| Formula | Functional | Remark | Result |
|---|---|---|---|
| Si0.36Al0.35Ti0.22P0.07O1.86 glass | r2SCAN+rVV10 | a learned potential made the glass | isochoric specific heat capacity from harmonic phonons at 500 K 0.935 kJ/(kg K); isochoric specific heat capacity from harmonic phonons at 600 K 0.989 kJ/(kg K) |
| amorphous Si oxynitride with 64% N | r2SCAN+rVV10 | a learned potential made the glass | isochoric specific heat capacity from harmonic phonons at 100 K 0.177 kJ/(kg K); isochoric specific heat capacity from harmonic phonons at 150 K 0.328 kJ/(kg K); isochoric specific heat capacity from harmonic phonons at 200 K 0.468 kJ/(kg K); isochoric specific heat capacity from harmonic phonons at 250 K 0.592 kJ/(kg K); isochoric specific heat capacity from harmonic phonons at room temperature 0.696 kJ/(kg K); isochoric specific heat capacity from harmonic phonons at 400 K 0.854 kJ/(kg K) |
| Ga0.32In0.24Sn0.24Zn0.2O1.52 glass | r2SCAN+rVV10 | a learned potential made the glass | isochoric specific heat capacity from harmonic phonons at 500 K 0.487 kJ/(kg K); isochoric specific heat capacity from harmonic phonons at 600 K 0.502 kJ/(kg K) |
| amorphous Si at 2.378 g/cm³ | r2SCAN+rVV10 | a learned potential made the glass | isochoric specific heat capacity from harmonic phonons at 500 K 0.817 kJ/(kg K); isochoric specific heat capacity from harmonic phonons at 600 K 0.838 kJ/(kg K) |
| Ge43Se37Si20 glass | r2SCAN+rVV10 | a learned potential made the glass | isochoric specific heat capacity from harmonic phonons at 100 K 0.224 kJ/(kg K); isochoric specific heat capacity from harmonic phonons at 150 K 0.281 kJ/(kg K); isochoric specific heat capacity from harmonic phonons at 200 K 0.314 kJ/(kg K); isochoric specific heat capacity from harmonic phonons at 250 K 0.333 kJ/(kg K); isochoric specific heat capacity from harmonic phonons at room temperature 0.345 kJ/(kg K); isochoric specific heat capacity from harmonic phonons at 400 K 0.358 kJ/(kg K) |
| SiAlYOxNy glass (Si:Al:Y = 54:24:22, O:N = 95:5) | r2SCAN+rVV10 | a learned potential made the glass | isochoric specific heat capacity from harmonic phonons at 100 K 0.232 kJ/(kg K); isochoric specific heat capacity from harmonic phonons at 150 K 0.364 kJ/(kg K); isochoric specific heat capacity from harmonic phonons at 200 K 0.474 kJ/(kg K); isochoric specific heat capacity from harmonic phonons at 250 K 0.563 kJ/(kg K); isochoric specific heat capacity from harmonic phonons at room temperature 0.635 kJ/(kg K); isochoric specific heat capacity from harmonic phonons at 400 K 0.741 kJ/(kg K) |
| amorphous Ge34Sb34Se32 | r2SCAN+rVV10 | a learned potential made the glass | isochoric specific heat capacity from harmonic phonons at 500 K 0.269 kJ/(kg K); isochoric specific heat capacity from harmonic phonons at 600 K 0.270 kJ/(kg K) |
| glassy Al5B27Fe68 | r2SCAN | a learned potential made the glass | isochoric specific heat capacity from harmonic phonons at 100 K 0.231 kJ/(kg K); isochoric specific heat capacity from harmonic phonons at 150 K 0.341 kJ/(kg K); isochoric specific heat capacity from harmonic phonons at 200 K 0.412 kJ/(kg K); isochoric specific heat capacity from harmonic phonons at 250 K 0.459 kJ/(kg K); isochoric specific heat capacity from harmonic phonons at room temperature 0.491 kJ/(kg K); isochoric specific heat capacity from harmonic phonons at 400 K 0.529 kJ/(kg K) |